Simulation summary

Within DD-RSH-CAM, berlinite (AlPO4) in P3121 is found to have a theoretical difference between the lowest direct and fundamental band gaps (E_dir − Eg) in DD-RSH-CAM of 0.09 eV.